{"formula": "CH3C(C)NCHCHN adsorbed on Al/Ni-terminated NiAl(110)", "xc": "rev-vdW-DF2", "shortest bond from adsorbate C to surface Ni [Å]": 1.93, "shortest bond from adsorbate C to surface Al [Å]": 1.97, "shortest bond from adsorbate N to surface Al [Å]": 1.89, "shortest bond from adsorbate N to surface Ni [Å]": 1.97, "longest C-C bond length within the adsorbate [Å]": 1.50, "longest C-N bond length within the adsorbate [Å]": 1.40}
{"formula": "CH3N(CH2)CHCHN(CH3)CH3 adsorbate on Ni-terminated δ-Ni2Si(100) (lattice axes b < a < c)", "xc": "rev-vdW-DF2", "shortest bond from adsorbate C to surface Ni [Å]": 1.99, "shortest bond from adsorbate H to surface Ni [Å]": 1.82, "longest C-N bond length within the adsorbate [Å]": 1.45, "C-C bond length within the adsorbate [Å]": 1.42, "C-H bond length within the adsorbate [Å]": 1.15}
{"formula": "CNH adsorbed on Ni(111)", "xc": "rev-vdW-DF2", "shortest bond from adsorbate C to surface Ni [Å]": 1.92, "C-N bond length within the adsorbate [Å]": 1.24, "N-H bond length within the adsorbate [Å]": 1.02}